Simulation summary

According to PBEsol, the defect formed when C substituted on the Ca site rearranges in rhombohedral calcium disilicide [R-3m, rhombohedral] (remark: not checked against measurements; a host atom left its site as it relaxed) has a ΔE<sub>f</sub> relative to the most stable C site (Ca-rich limit set by E<sub>f</sub> = 0 for a native defect) of 4.55 eV, a ΔE<sub>f</sub> relative to the most stable C site (Si-rich limit set by E<sub>f</sub> = 0 for a native defect) of 0.35 eV and a relative formation energy of C (most stable site = 0) at chemical potentials midway between the two limits of 2.45 eV.